Computed values

B3LYP-D4/C-PCM with no outer waters run on aqueous [Al(HO2)2(H2O)4]⁺, octahedral, singlet, ligand bound by 2 O, protonated at O ×2; ligand, in any protonation state: peroxide finished: highest ν_harm = 3807 cm⁻¹
B3LYP-D4/C-PCM with no outer waters run on TeOF₄(OH)⁻ (aq), octahedrally coordinated, singlet spin state finished: highest ν_harm = 3700 cm⁻¹
B3LYP-D4/C-PCM with no outer waters run on aqueous [Ge(C3H2O4)2(H2O)2], octahedral, singlet, ligand bound by 4 carboxyl O; ligand, in any protonation state: malonate finished: highest ν_harm = 3759 cm⁻¹
B3LYP-D4/C-PCM with no outer waters run on [ZrF(OH)(H₂O)₆]²⁺(aq), CN 8 dodecahedron, mult. = 1 finished: highest ν_harm = 3822 cm⁻¹
B3LYP-D4/C-PCM with no outer waters run on RuF₂(OH)₂(H₂O)₂⁻ (aq), octahedral coordination, spin doublet finished: highest ν_harm = 3789 cm⁻¹
B3LYP-D4/C-PCM with no outer waters run on aqueous [Zn(HO2)(H2O)5]⁺, octahedral, singlet, ligand bound by 1 O, protonated at O; ligand, in any protonation state: peroxide finished: highest ν_harm = 3831 cm⁻¹
B3LYP-D4/C-PCM with no outer waters run on [MoOCl(OH)₂(H₂O)₂] in water, distorted octahedral, S = 1/2 finished: highest ν_harm = 3829 cm⁻¹
B3LYP-D4/C-PCM with no outer waters run on [BF₂(OH)(H₂O)] in water, four-coordinate tetrahedral, total spin 0 finished: highest ν_harm = 3822 cm⁻¹
B3LYP-D4/C-PCM with no outer waters run on [Zn(C₂H₄N₄)(H₂O)₅]²⁺(aq), octahedral, singlet, ligand bound by 1 ring N, protonated at ring N; ligand, in any protonation state: 3-amino-1,2,4-triazole finished: highest ν_harm = 3829 cm⁻¹
B3LYP-D4/C-PCM with no outer waters run on MnO₄⁻ (aq), four-coordinate tetrahedral, total spin 0 finished: highest ν_harm = 943 cm⁻¹
B3LYP-D4/C-PCM with no outer waters run on Ce(C₂O₄)₂(H₂O)₄⁻ (aq), dodecahedral, doublet, ligand bound by 4 carboxyl O; ligand, in any protonation state: oxalate finished: highest ν_harm = 3840 cm⁻¹
B3LYP-D4/C-PCM with no outer waters run on [Bi(C₄H₄O₆)(H₂O)₅]⁺ in aqueous solution, distorted pentagonal bipyramidal, singlet, ligand bound by 1 alcohol O and 1 carboxyl O, protonated at alcohol O and carboxyl O; ligand, in any protonation state: L-tartrate finished: highest ν_harm = 3831 cm⁻¹